DFT results

OsAl (space group Pm-3m), Au migration by the vacancy mechanism, on Al's site, paired with a vacancy of Al / r²SCAN (remark: not checked against measurements; a lower, disordered structure isn't counted; an upper bound; activation energies built on it missed their lab check) / migration barrier in all three dimensions: 4.24 eV / peak energy of the highest impurity–vacancy exchange step, measured from the most strongly bound impurity–vacancy pair: 1.10 eV